Calculated properties

* BiGa2AlS6 (C2/c): DFT-HSE06 calculated band gap 2.36 eV
* monoclinic La2AtBr5 (Pm): r²SCAN+rVV10 calculated band gap 3.04 eV